First-principles data

According to HSE06 on r2SCAN geometries, a Ga atom (bonded to 4 O at 1.82 to 1.90 Å) (the higher in coupling of 2 such) in amorphous oxide with a metal composition of In:Ga:Zn = 1:4:1 (pristine structure from quench run 7) (remark: such values missed their lab check; a learned potential made the glass) has a gallium-71 quadrupolar coupling C_Q of 12.8 MHz.

According to HSE06 on r2SCAN geometries, a Ga atom (neighbours O at 1.83, 1.86 and 1.87 Å; H at 1.58 Å; nearest metal Ga at 2.93 Å; 1.58 Å from the defect) at an O vacancy holding two H (charge 0; as two H on metals; the missing O was bonded to 3 Ga; nearest metals Ga at 1.9 Å, Ga at 2.0 Å, Ga at 2.1 Å, Ga at 3.7 Å and Ga at 3.9 Å) in In-Ga-O in the amorphous phase (In:Ga at. ratio 1:5) (remark: such values missed their lab check; a learned potential made the glass) has a gallium-71 quadrupolar coupling C_Q of -19.9 MHz and an EFG tensor asymmetry of 0.17.

According to r²SCAN, a Ga atom (bonded to 4 O at 1.82 to 1.91 Å) in Ga-Zn-O in the amorphous phase (Ga:Zn at. ratio 5:1) (pristine structure from quench run 8) (remark: such values missed their lab check; a learned potential made the glass) has a gallium-71 quadrupolar coupling C_Q of 20.9 MHz and an EFG tensor asymmetry of 0.25.

At the LAK on r2SCAN geometries level, a Ga atom (bonded to 5 O; to 4 O without the defect; 3.77 Å from the defect) at an O vacancy (charge 0; the missing O was bonded to 2 Ga and 1 Zn; nearest metals Ga at 1.5 Å, Ga at 1.6 Å, Zn at 2.4 Å, Zn at 3.1 Å and Ga at 3.2 Å) in Ga-Zn-O in the amorphous phase (Ga:Zn at. ratio 2:1) (remark: such values missed their lab check; a learned potential made the glass) shows a gallium-71 quadrupolar coupling C_Q of 17.8 MHz.

At the HSE06 on r2SCAN geometries level, a Ga atom (bonded to 4 O; 3.80 Å from the defect) at interstitial H (charge -1; as a hydroxyl; nearest metals Zn at 2.2 Å, Zn at 2.5 Å, Ga at 2.7 Å, Ga at 2.8 Å and Ga at 3.0 Å) in Ga-Zn-O in the amorphous phase (Ga:Zn at. ratio 1:1) (remark: such values missed their lab check; a learned potential made the glass; metals trap two of the electrons) shows a gallium-71 quadrupolar coupling C_Q of 23.0 MHz.

According to HSE06 on r2SCAN geometries, a Ga atom (bonded to 4 O at 1.81 to 1.86 Å) (the 3rd highest in coupling of 3 such) in amorphous In-Ga oxide (In:Ga = 3:1) (defect-free, quenched sample 7) (remark: such values missed their lab check; a learned potential made the glass) has a gallium-71 quadrupolar coupling C_Q of -12.3 MHz.

According to HSE06 on r2SCAN geometries, a Ga atom (bonded to 5 O; to 4 O without the defect; 2.77 Å from the defect) at an O vacancy holding two H (charge +2; as one H on metal and a hydroxyl; the missing O was bonded to 1 In and 2 Ga; nearest metals Ga at 1.9 Å, In at 1.9 Å, Ga at 3.1 Å, Ga at 3.2 Å and Ga at 3.6 Å) in amorphous oxide with a metal composition of In:Ga:Zn = 2:3:1 (remark: such values missed their lab check; a learned potential made the glass; includes a lasting rearrangement of the glass) has a gallium-71 quadrupolar coupling C_Q of -8.7 MHz.

At the r²SCAN level, a Ga atom (bonded to 4 O; to 6 O without the defect; 2.24 Å from the defect) at an O vacancy (charge +2; the missing O was bonded to 2 In and 1 Ga; nearest metals In at 2.1 Å, Ga at 2.2 Å, In at 2.5 Å, In at 2.9 Å and In at 3.1 Å) in In-Ga-O in the amorphous phase (In:Ga at. ratio 1:2) (remark: such values missed their lab check; a learned potential made the glass; includes a lasting rearrangement of the glass) shows a gallium-71 quadrupolar coupling C_Q of 17.3 MHz and an EFG tensor asymmetry of 0.26.